Formula, Functional, Smallest bond length between O of the adsorbate and Ir of the surface [Å], Smallest bond length between C of the adsorbate and Ir of the surface [Å], Intra-adsorbate O–C bond length [Å], max. C-C bond length (adsorbate) [Å]
cyclo[CCCH2CH2CH(O)CCHCH]* on Ir(100), rev-vdW-DF2, 2.13, 1.98, 1.46, 1.56